crystal; space group; method; Eg^dir − Eg (DD-r2SCANH) [eV]
orthorhombic Al2GeSiAs2O12; Cmm2, orthorhombic; DD-r2SCANH with spin-orbit coupling; 0.00
Zn3BeTe4; R3m; DD-r2SCANH with spin-orbit coupling; 0.00